Computed values

We ran HSEsol on a (1 1 0) slab of YSc2Pd3 [P4/mmm, #123] (4.7 Å thick layer) and found that its density of electronic states g(E) within roughly 0.2 eV on either side of the Fermi level is 0.504 states/eV per atom. When a neutral native Ga interstitial (Ga_{i}) in SrAg3Ga [I4mm, #107] (25-atom host supercell) is calculated with HISS, the density of electronic states g(E) within roughly 0.4 eV on either side of the Fermi level is 0.335 states/eV per atom.